1. tetragonal SrBiSe2 (#123): r²SCAN+rVV10 calculated density 6.41 g/cm³, cohesive energy of the solid 3.72 eV atom⁻¹, DOS at the Fermi level 0.403 per eV per atom
2. monoclinic MgSc8(SH)6Se2S8 (#5): HSE calculated E_g 2.61 eV
3. triclinic Al7IrW12O48 (#1): r²SCAN volume 15.6 Å^3/atom
4. BaRh2Se4 (Pmmn): the study of doping limits (r²SCAN+rVV10, against HSE06's band edges) p-type pinning energy relative to the VBM -0.18 eV, n-type dopability limit below the conduction-band minimum (CBM) 0.57 eV
5. trigonal La4Cu3Ge2O6 (#164): r²SCAN volume 15.9 Å^3/atom
6. (01-1)-oriented triclinic NaMoSeS surface (#2): r²SCAN (remark: may be polar) surface energy γ 0.59 J m⁻²
7. (110)-oriented triclinic AlTiO3 surface (#2): r²SCAN surface energy γ 1.58 J m⁻²
8. rhombohedral LiBaLaWO6 (#146): r²SCAN E_form -2.97 eV atom⁻¹